Formula & Symmetry & System & Method & Remark & Result \\
\hline
(01$\bar{1}$2) surface of GaF$_3$ with one extra GaF$_3$ unit & - & reaction Ga(CH3)2* + F* + Al(CH3)3(g) → Ga(CH3)3* + AlF(CH3)2(g) at the added Ga atom (originally bonded to 6 F), 2.01 nm² cell & r²SCAN+rVV10 & not checked against measurements; a state may be metastable & energy change on ligand uptake -0.14 eV \\
polar orthorhombic (Pca21) HfO$_2$ with Ce on 6.25% of the cation sites & - & clamped to the polar phase's (001) plane at 0% biaxial strain, in its own lowest orientation, one quasi-random Hf30Ce2O64 cell & DFT (LDA) & not checked against measurements & min(a$_{pc}$, b$_{pc}$, c$_{pc}$) 5.006 Å; intermediate edge length of the pseudocubic cell 5.027 Å; longest pseudocubic lattice parameter 5.200 Å \\
amorphous In-Zn oxide (In:Zn = 1:1) & - & O atom (bonded to 1 In and 3 Zn; 3.32 Å from the defect) at interstitial H (charge -1; as H on metal; nearest metals Zn at 1.7 Å, Zn at 1.8 Å, In at 2.8 Å, Zn at 2.9 Å and Zn at 3.1 Å) & HSE06 on r²SCAN geometries & such values missed their lab check; a learned potential made the glass; usually not the lowest form at this charge & oxygen-17 quadrupolar coupling C_Q -1.74 MHz \\
monoclinic Ga$_2$O$_3$ & - & P at the O position, charge 0, spin 1/2, on the O site with 3 Ga at a mean 1.91 Å, about Cs symmetry, nucleus: O with 4 Ga at 1.85 to 2.18 Å, 2.89 Å from the atom with the most spin & DD-PBE0 on HSE06 geometries & this charge is never the stable one & isotropic hyperfine interaction with the oxygen-17 nucleus -15.5 MHz; ¹⁷O dipolar hyperfine coupling T (A∥ = a$_{iso}$ + 2T) -3.70 MHz; nuclear quadrupole coupling constant of ¹⁷O -2.38 MHz; net unpaired spin inside the atomic Voronoi polyhedron 0.021 electrons \\
w-AlN:B with B at 4.17% of cation sites & - & (0001) film at -3% biaxial strain, one quasi-random Al46B2N48 cell & r²SCAN+rVV10 & not checked against measurements & cell parameter a 2.990 Å; c-axis length 5.018 Å \\
reaction Cu(hfac)2* → Cu(hfac)* + hfac* on Al-terminated θ-CuAl2(001) precovered with 2.7 C2H5 per nm² & - & 1.83 nm² cell, hfac: hexafluoroacetylacetonate & optB88-vdW//rev-vdW-DF2 & the same calculation in rev-vdW-DF2 missed its lab check on clean surfaces' barriers; the surface itself rearranges; DFT didn't follow the whole path & transition-state energy relative to the gas-phase reactant -6.07 eV \\
pristine ($\bar{1}$11) facet of m-HfO$_2$ & - & surface O atom (bonded to H and 2 Hf; 0.1 Å above the adsorbate-free surface's top heavy atom) beside reacted acetylacetone (enol) (split into C5H7O2 (on Hf) and H (on O)), coverage 0.76 per nm² & PBEsol ΔSCF on r²SCAN+rVV10 geometries & its lab check passed, but had no case like this; other products may be lower & O 1s core-level binding energy (CLBE, from the surface's pre-adsorption vacuum level, aligned to one measured peak) 537.03 eV; XPS chemical shift of O 1s from the substrate component 1.38 eV \\
chlorine–germanium neutral-atom pair in isolation & - & lowest electronic state found, relative to the separate atoms & scalar-relativistic CCSD(T) & not checked against measurements & interatomic potential energy U(r) at r = 0.4 Å 1954.2 eV; interatomic potential energy U(r) at r = 0.45 Å 1439.3 eV; interatomic potential energy U(r) at r = 0.5 Å 1073.2 eV; interatomic potential energy U(r) at r = 0.6 Å 583.4 eV; interatomic potential energy U(r) at r = 0.7 Å 334.5 eV; interatomic potential energy U(r) at r = 0.8 Å 205.7 eV \\
C$_2$H$_2$* on B-precovered Rh(111), 23.8 B nm⁻² & - & 1.01 nm² cell & rev-vdW-DF2 & this method missed its lab check on clean surfaces; the surface itself rearranges; the layer rearranges into a lower form than its reference; the layer has a lower arrangement that the search missed & E$_{ads}$ (negative if bound) -3.47 eV; ΔΔE_ads vs. clean surface (positive = weaker binding) -0.61 eV \\
amorphous In-Ga-Zn-O (In:Ga:Zn = 2:1:1) & - & In atom (bonded to 5 O; 3.72 Å from the defect) at an O vacancy holding one H (charge +1; as H on metal; the missing O was bonded to 3 In and 1 Ga; nearest metals In at 2.0 Å, Ga at 2.0 Å, In at 2.7 Å, In at 3.3 Å and Ga at 3.6 Å) & DFT (r2SCAN) & such values missed their lab check, which had only other elements; a learned potential made the glass & ¹¹⁵In quadrupolar coupling constant C_Q 173 MHz; EFG tensor asymmetry 0.63 \\
the gas-phase oxygen transfer CrO2Cl2 + CO → CrOCl2 + CO2 & - & - & CCSD(T)//ωB97X-D3(BJ) & the same calculation in ωB97M-V missed its lab check on transition metals' reaction enthalpies & ΔH$_r$(T = 298 K) -142.4 kJ/mol \\
cyclo[C(CHCH3)CHCHCHCH] adsorbed on Ir(111) & - & - & r²SCAN+rVV10//rev-vdW-DF2 & the same calculation in rev-vdW-DF2 missed its lab check on binding energies & harmonic free energy of adsorption at 10 Pa and 200 °C -2.73 eV; harmonic free energy of adsorption at 10 Pa and 300 °C -2.41 eV; harmonic free energy of adsorption at 10 Pa and 400 °C -2.09 eV \\
an isolated pair of neutral Al and La atoms & - & lowest electronic state found, relative to the separate atoms & scalar-relativistic PBE0 & not checked against measurements & interatomic potential energy U(r) at r = 2 Å 1.589 eV; interatomic potential energy U(r) at r = 2.2 Å -0.229 eV; interatomic potential energy U(r) at r = 2.4 Å -1.123 eV \\
interstitial Cl in amorphous In-Ga-Zn oxide (In:Ga:Zn = 1:3:6) & - & at a site where it rests at charge -1 as a chloride ion, with Cl bonded to Zn at 2.43 Å, Ga at 2.51 Å, Zn at 2.79 Å, Fermi level at the conduction band minimum, against ½Cl2 & hybrid DFT (HSE06) & a learned potential made the glass; not checked against measurements; one site in one model & E^f (q = -1) -0.93 eV \\
rutile TiO$_2$ with 2 Al_Ti and 1 V_O per 16-f.u. cell & - & lowest arrangement found, (110) film strained 50% of the way to the lattice of MoO2, space group Cm & HSE06 on r²SCAN+rVV10 geometries & not checked against measurements; the rutile cell can't hold a distortion that may lower it; for one orientation of the dopants & calculated energy gap 3.51 eV \\
zinc-blende AlP & F-43m & Zr on Al's site, charge +1, no free-carrier scattering, 1e20 defects/cm³ & HSE06 (partly with r²SCAN force constants) + T-matrix and Boltzmann transport & the same calculation in r2SCAN missed its lab check on dopants that give free carriers; the defect's scattering is probably a little low; from a small supercell, whose images affect the defect strongly & average phonon-defect scattering rate at 1 THz 0.53 ns⁻¹; average phonon-defect scattering rate at 1.5 THz 4.2 ns⁻¹; average phonon-defect scattering rate at 2 THz 38 ns⁻¹; average phonon-defect scattering rate at 3 THz 150 ns⁻¹; average phonon-defect scattering rate at 4 THz 100 ns⁻¹; average phonon-defect scattering rate at 6 THz 76 ns⁻¹ \\
SiMe3Cl adsorbed on amorphous InGaZnO4 with 6.9 OH per nm² & - & coverage 0.86 per nm², reacted: split into SiC3H9 (on O) and Cl (on In), 1 Si-Cl bond opened & rev-vdW-DF2//r²SCAN+rVV10 & not checked against measurements; one small patch, and a learned potential made the glass; the surface is metastable, as it has a lower form; other products may be lower & ΔE$_{ads}$, reactive, from the gas phase (exothermic < 0) -1.55 eV \\
(0001) face of ruthenium with 25% of its hcp hollows filled by oxygen in a 2×2 superstructure & - & surface Ru atom (bonded to 9 Ru, and to F of the adsorbate; 1.2 Å below the adsorbate-free surface's top heavy atom) beside reacted hexafluorobutadiene (split into F (on Ru) and C4F5 (on O and Ru)), coverage 0.99 per nm² & r²SCAN on r²SCAN+rVV10 geometries & other products may be lower & initial-state Bader charge of Ru (no core hole) 0.15 e; Q$_{Bader}$ of Ru (final state, incl. core-hole charge) -0.14 e \\
ZrO$_2$ in the antipolar Pbca structure with a cation-site Ti doping level of 6.25% & - & clamped to the polar phase's (001) plane at -2% biaxial strain, in its own lowest orientation, one quasi-random Zr30Ti2O64 cell & r²SCAN+rVV10 & - & cell volume divided by the number of cation sites 33.40 Å3; mean of the two in-plane normal stresses (positive in tension) 1.1 GPa \\
PF(a) → F(a) + P(a) dissociation step on the Al-terminated RuAl(100) facet & - & - & rev-vdW-DF2 & not checked against measurements & reaction energy with each species adsorbed separately -2.23 eV \\
CuAu-I ordered InGaAs$_2$ & - & O at the As position, an ordered alloy, in its lowest form at each charge & DFT (r2SCAN) & not checked against measurements & P$_{min}$ (q = +1, E$_F$ at VBM), lowest principal value of the elastic dipole tensor P$_{ij}$ (P > 0 for expansion) -10.0 eV; middle of the three eigenvalues of the elastic dipole P, charge state q = +1, Fermi level pinned at the VBM, P > 0 for expansion -7.5 eV; maximum principal elastic dipole, charge +1, E$_F$ − E$_{VBM}$ = 0 (positive for expansion) 3.4 eV \\
substitutional Cl on the O site in amorphous Ga-Zn-O (Ga:Zn = 2:1) & - & at an O site originally bonded to Ga at 1.82 Å, Ga at 1.84 Å, Zn at 1.95 Å, Fermi level at the conduction band minimum, against ½Cl2 and ½O2 & HSE06 (relaxed in HSE06) & a learned potential made the glass; not checked against measurements; one site in one model; includes a lasting rearrangement of the glass & E^f (q = +1) 2.99 eV; E^f (q = -1) 3.72 eV \\
As_2O≡Ga• centre near the interface of Al$_2$O$_3$ on Ga-terminated GaAs(001) & - & 0.8 Å into the GaAs from interface 1, the upper cation-terminated (001) face of GaAs against Al2O3, total charge 0, reaction: Ga• + H2O → Ga-OH + H & r²SCAN+rVV10 + transition-state theory with a kT/h prefactor & one path at one site in one model; the released atom ends up bonded, not free; an end point may not be fully relaxed; the products have a lower arrangement; not checked against measurements & log10 of the reverse-reaction rate per second with zero-point vibrational energy correction, 125 °C 8.3; log10 of the reverse-reaction rate per second with zero-point vibrational energy correction, 400 °C 10.4 \\
gas-phase reaction In(OiPr) → InH + Me2CO & - & - & CCSD(T)//ωB97M-V & not checked against measurements; the saddle lies below the separated products & one-step enthalpic barrier at 298 K 122.3 kJ/mol \\